Computed values

intermetallic LaY3Ni4 (Cm, #8) / PBEsol / density of states N(E) averaged over approximately EF ± 0.4 eV: 0.764 states/eV per atom / polycrystalline shear modulus in the Voigt-Reuss-Hill approximation: 24.56 GPa / modulus of elasticity (Hill average): 66.67 GPa / maximum phonon frequency at Γ (simulation cell): 178.5 cm^-1 / enthalpy of mixing ΔH_mix from the Cmcm end members LaNi and YNi: 6.290 meV/atom / Poisson's ratio (Voigt–Reuss–Hill average): 0.357